Computed values

Q: What does BLYP give for Zr8C4O (P-4m2)?
A: The density of states within about 0.4 eV of the Fermi energy is 0.554 states/eV per atom.

Q: What does hybrid DFT (HSE06) give for Cu2GeSe3 (P31m)?
A: The density of states within about 0.4 eV of the Fermi energy is 0.197 states/eV per atom.